triclinic C12H14BrCuN2 (space group P-1) by r2SCAN+rVV10 -> calculated E_gap 1.74 eV